Calculated properties

Crystal, Space group, Case, Theory, Remark, Computed band gap E_g [eV], experiment
Zr3NbAl2C2, P3m1, under biaxial strain of -1% in the (0001) plane, HSE06, -, 0.00, -
Sb4Te3, R-3m, uniaxial strain ∥ [0001]: +1.2%, r2SCAN+D3(BJ), -, 0.00, -
RhC6N6H3, P-31m, -, DD-RSH-CAM, -, 9.88, -
AgCdAlTe3, Cm, under biaxial strain of +1.6% in the (001) plane, HSE06, -, 1.26, -
Ti2Re2S7Te, Pm, -, rVV10, -, 0.00, -
ScAgS2O8, C2/m, -, r2SCAN, -, 3.55, -
CdPb4S5, I4/mmm, same cell size and shape as CdPb4Se5, mBJ, -, 1.87, -
C4H12F4O2S2Sn2, P-1, at 1.5 GPa, LDA, -, 3.87, -
ordered Ba0.5Sr0.5Ga, P21/m, -, AM05, -, 0.00, -
CsRb3P2I10, Pmm2, -, BEEF-vdW, -, 1.81, -
Cs2CuMnI5Cl, Fmm2, ++− spin pattern, HSEsol, -, 0.94, -
GST124, R-3m, -, PBEsol, -, 0.00, -
BaLi2Si, P63/mmc, -, HSE06, -, 0.00, -
Ag6SbNbS8, P-4m2, -, HSE06, -, 2.61, -
CrNiF6, R-3, -, r2SCAN+rVV10, -, 0.30, -
RbK2Cu3As2, R-3m, -, DD-PBE0+SOC, -, 2.12, -
ordered Ni3Si0.5Ge0.5, R-3m, uniaxial strain ∥ [0001]: +1.5%, r2SCAN, -, 0.00, -
C4F12O5Sb2, C2/c, at 3 GPa, r2SCAN+D3(BJ), -, 4.84, -
platinum difluoride, P42/mnm, same cell size and shape as NiF2, PBEsol, "doubtful: a missing or small moment may come from starting with too little spin, or none", 0.00, -
Chevrel-phase Mo3S4, -, -, HSE06, -, 0.00, "band gap = 0 eV (Mo6PbS8 type, a metal, no gap)"
MgTeMoO6, P21212, +3% biaxial strain in the (001) plane, mBJ, -, 3.62, -
Ti5Zn2Al, I4/mmm, -, optB88-vdW, -, 0.00, -
PbBi2S4, Cmcm, -, PBE0, -, 2.03, -
Co2CuIn2, I4/mmm, -1.2% uniaxial strain along [100], r2SCAN, -, 0.00, -